| Formula | Functional | E_GB [J/m2] | Excess volume [Å] | Area-specific resistance [fΩ m²] |
|---|---|---|---|---|
| Σ27(115) CSL boundary in elemental Cu | DFT-r2SCAN | 0.805 | 0.174 | 0.082 |
| Mo Σ13(134) grain boundary | DFT-r2SCAN | 1.953 | 0.276 | 0.755 |